[PBEsol on HSE06 geometries] baddeleyite-type hafnium(IV) oxide, Si–Sr complex (Si_Hf–Sr_Hf), charge -1, spin 1/2, about C1 symmetry, nucleus: O with 1 Si at 1.73 Å, 1 Hf at 2.26 Å and 1 Sr at 2.61 Å, 2.08 Å from the atom with the most spin (remark: this charge is never the stable one): ¹⁷O isotropic hyperfine coupling constant = -56.2 MHz, ¹⁷O anisotropic HFCC A_aniso (A∥ = A_iso + 2A_aniso) = -68.0 MHz, C_Q(¹⁷O) = 6.83 MHz, ∫(ρ↑ − ρ↓) dV over the atom's Voronoi cell = 0.427 electrons